## ordered Ta₀.₈Nb₀.₂C in #166
PET-OMAD-S (machine-learned potential) results
bulk modulus: 300 GPa

## CoCu₅ in #10
MEAM (force field) results
bulk modulus: 156 GPa

## ordered InAs₀.₂₅P₀.₇₅ in #215
MACE-MPA-0 (machine-learned potential) results
bulk modulus: 65 GPa

## CsLi₂AuS₂ in #12
PET-OMat-S (machine-learned potential) results
bulk modulus: 10 GPa